{"compound": "Fe10OF19", "space_group": "Amm2", "method": "r²SCAN+U", "average Bader volume of Fe [Å3]": 9.5, "average Bader volume of O [Å3]": 14.5, "average Bader volume of F [Å3]": 13.3}
{"compound": "Ag4OF2", "space_group": "I4/mmm", "method": "r²SCAN", "DOS(E_F) [per eV per atom]": 0.097}
{"compound": "TmPaS4", "space_group": "P2/m", "method": "r²SCAN+rVV10", "E_form [eV/atom]": -2.00}
{"compound": "Cu3V2Sb4", "space_group": "P63/mmc", "method": "r²SCAN", "volume dependence of the magnetic moment, ∂ln m/∂ln V": 3.51, "K [GPa]": 96.9}
{"compound": "CuNiS2O8", "space_group": "P21/c", "method": "r²SCAN+U", "separation of the two highest valence bands in the VBM spin channel [eV]": 0.11}
{"compound": "Fe4Ti3Si4", "space_group": "Immm", "method": "r²SCAN", "DOS(E_F) [per eV per atom]": 0.52}
{"compound": "RuRb2Cl5F", "space_group": "I4mm", "method": "r²SCAN+rVV10 shifted to the HSE06 gap", "zero-frequency electronic refractive index": 1.85, "electronic contribution to the dielectric constant": 3.41, "589 nm refractive index": 1.92, "optical anisotropy Δn in the long-wavelength limit": 0.018, "birefringence (λ = 589 nm)": 0.008, "E_onset (direct absorption, α = 1/μm) [eV]": 3.28}
{"compound": "Cu2CeRbF8", "space_group": "I422", "method": "r²SCAN+U", "average net Bader charge per Rb atom [e]": 0.91, "average net Bader charge per Ce atom [e]": 2.46, "average net Bader charge per Cu atom [e]": 1.34, "average net Bader charge per F atom [e]": -0.76}